{"formula": "HgZn3S4", "sg": "Pmn21", "case": "(110) surface", "xc": "DFT (r2SCAN)", "surface formation energy [J/m^2]": 0.40}
{"formula": "GaTi4SbO12", "sg": "P21212", "case": "(131) surface", "xc": "DFT (r2SCAN)", "surface formation energy [J/m^2]": 1.21}
{"formula": "Sb2Se2S", "sg": "Pnma", "case": "(201) surface", "xc": "r²SCAN+rVV10", "surface formation energy [J/m^2]": 0.29}
{"formula": "ScIr6Sn", "sg": "Fm-3m, No. 225", "case": "(211) surface", "xc": "DFT (r2SCAN)", "surface formation energy [J/m^2]": 2.23}
{"formula": "Cs4(CN)I3", "sg": "R3m, No. 160", "case": "(10-10) surface", "xc": "DFT (r2SCAN)", "surface formation energy [J/m^2]": 0.13}
{"formula": "V6Fe12Ga5Ge", "sg": "Cmmm", "case": "(110) surface", "xc": "DFT (r2SCAN)", "surface formation energy [J/m^2]": 2.20}
{"formula": "Cs3BI6", "sg": "P3", "case": "(01-13) surface", "xc": "DFT (r2SCAN)", "remark": "perhaps lowered by a distortion", "surface formation energy [J/m^2]": 0.06}
{"formula": "SmCoSi2", "sg": "Cmcm, No. 63", "case": "(111) surface, non-spin-polarized", "xc": "DFT (r2SCAN)", "surface formation energy [J/m^2]": 1.57}